formula & case & functional & remark & result \\
\hline
a free-standing (100) film of 6 cation layers cut from non-polar orthorhombic (Pbcn) Hf0.5Zr0.5O2 & indexed on a 4.9 × 5.7 × 5.2 Å cell, Hf and Zr in alternate planes, with 1 HF taken up on each face per 30 Å² cell & r2SCAN+rVV10 & not checked against measurements & spacing between cation layers 1 and 2 (counted from the surface, mean of both faces) 2.442 Å; spacing between cation layers 2 and 3 (counted from the surface, mean of both faces) 2.492 Å; spacing between cation layers 3 and 4 (counted from the surface, mean of both faces) 2.468 Å \\
amorphous ternary oxide containing gallium and zinc in a mole ratio of 1 to 1 & Ga atom (bonded to 4 O; 3.22 Å from the defect) at interstitial H (charge -1; as H on metal; nearest metals Zn at 1.7 Å, Zn at 1.7 Å, Zn at 2.8 Å, Zn at 3.1 Å and Ga at 3.2 Å) & HSE06 on r2SCAN geometries & such values missed their lab check; a learned potential made the glass; usually not the lowest form at this charge; the sign means little, as η is near 1 & quadrupole coupling C_Q of ⁷¹Ga -16.6 MHz \\
monoclinic ZrO$_2$ & Ir substituting for Zr (IrZr), total magnetization (μB): 3 for q = +2, 2 for q = +1 & r2SCAN & the spin is unsure & mass-weighted displacement ΔQ between the charge states (+2/+1) 1.50 amu^½ Å; largest displacement of an atom between the charge states (+2/+1) 0.14 Å \\
amorphous ternary oxide containing gallium and zinc in a mole ratio of 2 to 1 & Zn atom (bonded to 4 O; 3.65 Å from the defect) at interstitial H (charge -1; as a hydroxyl; nearest metals Ga at 2.4 Å, Zn at 2.4 Å, Zn at 2.5 Å, Ga at 3.0 Å and Ga at 3.4 Å) & r2SCAN & such values missed their lab check; a learned potential made the glass; metals trap two of the electrons; includes a lasting rearrangement of the glass; the sign means little, as η is near 1 & quadrupole coupling C_Q of ⁶⁷Zn -4.4 MHz; field-gradient asymmetry η 0.94 \\